DFT results

the gas-phase ligand exchange B(CH3)3 + Zn(C2H5)2 → B(CH2CH3)(CH3)2 + Zn(C2H5)(CH3) by r2SCAN-D4//ωB97X-D3(BJ) (remark: not checked against measurements) → transition-state enthalpy at 298 K (relative to the separated reactants, singlet path, step 1 of 2) 8.9 kJ/mol
NiCl2(10-14) slab, reaction Ni* + Cl* + Hdmae(g) → Ni(dmae)* + HCl(g) (dmae = 2-dimethylaminoethoxide) at a top Ni atom (originally bonded to 5 Cl), 1.44 nm² cell by HSE06-D3(BJ)//r2SCAN+rVV10 (remark: not checked against measurements) → reaction energy of the ligand's uptake -0.53 eV
an N dangling bond (backed by two Si) with added H near the interface of Si2N2O on Si(001), 0.4 Å into the amorphous Si2N2O from interface 1 by HSE06 (remark: one site in one model; the defect moves or rebonds away from this site; a lower structure may be missing; not checked against measurements) → binding energy (positive if bound) relative to a free H atom (charge 0 before and after) 3.06 eV, binding energy (positive if bound) relative to a free H atom (Fermi level at the CBM of Si) 3.06 eV
bilayer of α-In2Se3-type Ga2Se3 (fourfold side down) on α-In2Se3-type Ga2Se3 (fourfold side up) sliding from AcBbA BcCaB to AcBbA CaAbC stacking, sites lettered from the bottom, anions in capitals by LDA (remark: the same calculation in r2SCAN+rVV10 missed its lab check) → width of a shear domain wall (Frenkel-Kontorova model) 4.03 nm
pristine W(110), MoO2Cl2 adsorbed on a full inhibitor layer of butanethiol (bound by BuSH → C4H9* + S* + ½ H2; 2.7 per nm²), less one molecule per cell,, 1.48 nm² cell, gas at 10 Pa by transition-state theory on rev-vdW-DF2//r2SCAN+rVV10 (remark: not checked against measurements; with estimated vibrations) → log10 of the equilibrium fractional coverage by the intact molecule, ignoring reactions (400 °C) 0.0
gaseous Cr(C6H6)(CO)3, from the crystal with space group P21/m, 2 formula units per primitive cell by rev-vdW-DF2 → dipole moment 5.76 D, lowest harmonic wavenumber 22 cm-1, mean Cr-C bond length 2.081 Å
disilicon dinitride oxide (No. 36), N–H defect pair (N_O–H_i), charge -1, spin 1/2, about Cs symmetry, nucleus: Si with 1 O at 1.63 Å and 3 N at 1.71 to 1.73 Å, 3.02 Å from the atom with the most spin, mean of 2 alike by DD-PBE0 on HSE06 geometries (remark: this charge is never the stable one; the isotropic part lacks core polarization) → isotropic ²⁹Si hyperfine coupling a -50.0 MHz, axial ²⁹Si hyperfine coupling b (A∥ = a + 2b) -2.26 MHz
beta-gallium sesquioxide, C–F defect pair (CO–FO), charge -1, on the O site with 4 Ga at 1.87 to 2.07 Å and the O site with 3 Ga at 1.84 to 1.94 Å, atom: C with 4 Ga at 1.89 to 1.94 Å, part of the defect by HSE06 ΔSCF on r2SCAN geometries (remark: such values missed their lab check) → core-level C 1s binding-energy shift (relative to interstitial C at charge +4) -11.81 eV
metallic silver (No. 225), adsorbed atomic Cl on the (111) surface, unreconstructed, with the B step (close-packed, with a triangular microfacet), on the vicinal (332) surface with terraces 13.2 Å wide, one Cl per 8.6 Å of step, with Cl in the terrace's middle, bonded to 1 Ag of the terrace by PBEsol → height above the unrelaxed terrace 2.29 Å, shortest Cl-Ag distance 2.37 Å
gas-phase reaction GaMe3(NH2Me) → GaMe3 + MeNH2 by ωB97M-V//PBE0-D3(BJ) (remark: this method missed its lab check) → bond dissociation enthalpy at 298 K 77.5 kJ/mol, Gibbs energy of reaction at 298 K and 1 bar 30 kJ/mol, Gibbs energy of reaction at 500 K and 1 bar -1 kJ/mol, Gibbs energy of reaction at 700 K and 1 bar -32 kJ/mol
CH3CH2OH(ads) → CH3CH2O(ads) + H(ads) on the Ni(111) surface by optB88-vdW//rev-vdW-DF2 (remark: the same calculation in rev-vdW-DF2 missed its lab check) → activation barrier from the adsorbed reactant 0.89 eV, energy of the transition state relative to the gas-phase reactant 0.16 eV
an isolated pair of neutral C and Sn atoms, lowest electronic state found by scalar-relativistic r2SCAN → highest occupied orbital energy (1 Å apart) -7.49 eV, highest occupied orbital energy (1.1 Å apart) -7.39 eV, highest occupied orbital energy (1.2 Å apart) -7.18 eV, highest occupied orbital energy (1.3 Å apart) -6.92 eV, highest occupied orbital energy (1.4 Å apart) -6.65 eV, highest occupied orbital energy (1.5 Å apart) -6.40 eV
amorphous Al2O3 surface with an OH density of 7.2 nm⁻², butylsilane adsorbed, 1.11 nm² cell, gas at 10 Pa by transition-state theory on rev-vdW-DF2//r2SCAN+rVV10 (remark: not checked against measurements; includes a surface proton's move; one patch of a glass that a learned potential made; the slab has a lower form) → log10 of the equilibrium fractional coverage by the intact molecule, ignoring reactions (250 °C) -8.0
the reaction Cu(cyclo[CCHCHCHCH])* → Cu* + cyclo[CCHCHCHCH]* on Al-terminated θ-CuAl2(001) by optB88-vdW//rev-vdW-DF2 (remark: the same calculation in rev-vdW-DF2 missed its lab check; the saddle has no imaginary mode on a rigid slab; the surface itself rearranges) → activation barrier from the adsorbed reactant 0.13 eV
hydrogenated amorphous silicon carbide (SiC:H) with 42% H (modelled as Si40C44H60), one HF molecule, at one cell's bottleneck, centred 1.34 Å from the nearest atom of the undisturbed glass, closest contact H to H 1.24 Å by transition-state theory on r2SCAN+rVV10 (remark: not checked against measurements; the glass is a bond-switching model; may hold only below about 10^4 Pa; uncertain by an order of magnitude or more; a real film may be far more permeable) → log10 of the permeability in mol/(m s Pa) (that cell's, dilute gas, 25 °C) -17.1
bare NiAl (110) substrate, intact adsorbed O3, coverage 1.08 per nm² by r2SCAN on r2SCAN+rVV10 geometries (remark: at best metastable, as a reacted form is lower) → work function with the adsorbate 5.09 eV
InGaZnO4 with an amorphous structure, O atom (bonded to 1 In, 1 Ga and 2 Zn; 3.84 Å from the defect) at an O vacancy (charge 0; the missing O was bonded to 2 Ga and 1 Zn; nearest metals In at 2.1 Å, Zn at 2.1 Å, Ga at 2.2 Å, Ga at 2.9 Å and In at 3.2 Å) by r2SCAN (remark: such values missed their lab check; a learned potential made the glass) → quadrupole coupling C_Q of ¹⁷O 1.48 MHz, field-gradient asymmetry η 0.59
amorphous oxide with a metal composition of In:Ga:Zn = 4:2:3, O atom (bonded to 3 In and 1 Zn; 3.11 Å from the defect) at an O vacancy holding one H (charge -1; as H on metal; the missing O was bonded to 3 In and 1 Zn; nearest metals In at 1.9 Å, In at 2.2 Å, In at 2.2 Å, In at 2.4 Å and Zn at 2.9 Å) by r2SCAN (remark: such values missed their lab check; a learned potential made the glass; it may ionize in a larger cell; metals trap two of the electrons, and in HSE06 such forms are almost never as stable as charge +1) → quadrupole coupling C_Q of ¹⁷O 2.24 MHz, field-gradient asymmetry η 0.51
4H-SiC (P63mc), Mn on Si's site, 4H polytype, charge -2, spin 5/2, on the hexagonal site of Si, about C3v symmetry, nucleus: Si with 4 C at 1.82 to 1.90 Å, 3.08 Å from the atom with the most spin, mean of 9 alike by HSE06 (remark: the isotropic part lacks core polarization) → isotropic ²⁹Si hyperfine coupling a -5.63 MHz, axial ²⁹Si hyperfine coupling b (A∥ = a + 2b) -0.46 MHz
reduction half-cell [AuCl(OH)(H2O)2]⁺ + 2 e⁻ ⇌ [AuCl(OH)]⁻ + 2 H2O (aqueous) by PBE0-D3(BJ)/SMD//B3LYP-D4 with no outer waters and a literature proton hydration energy (remark: the same calculation in ωB97M-V/SMD missed its lab check; the method's mean absolute error on like measurements is 0.38 V) → standard reduction potential vs SHE 1.36 V
gas-phase dissociative electron attachment e⁻ + SbH2Et → SbHEt⁻ + H by CCSD(T)//ωB97X-D3(BJ) (remark: not checked against measurements) → thermochemical threshold energy at 0 K 1.63 eV
Hf(NMe2)4 adsorbed on fluorinated wurtzite ZnO(10-10), with 11.9 F per nm², coverage 0.50 per nm², intact by r2SCAN+rVV10 (remark: not checked against measurements; the surface is metastable, as it has a lower form; a bond of the surface opens) → adsorption energy (negative if bound) -2.94 eV
amorphous oxide with a metal composition of In:Ga:Zn = 3:1:2, In atom (bonded to 5 O; 3.09 Å from the defect) at an O vacancy (charge 0; the missing O was bonded to 3 In and 1 Zn; nearest metals Zn at 1.6 Å, In at 1.9 Å, In at 2.5 Å, In at 2.9 Å and In at 3.1 Å) by LAK on r2SCAN geometries (remark: such values missed their lab check, which had only other elements; a learned potential made the glass; it may ionize in a larger cell) → quadrupole coupling C_Q of ¹¹⁵In 283 MHz
pristine Ru(0001), bis(ethylcyclopentadienyl)ruthenium adsorbed on a full inhibitor layer of trichloro(propyl)silane (bound by Si(nPr)Cl3 → SiC3H7Cl* + 2 Cl*; 1.3 per nm²), less one molecule per cell,, 1.57 nm² cell by r2SCAN+rVV10 (remark: not checked against measurements) → molecular adsorption energy (negative if bound) -2.85 eV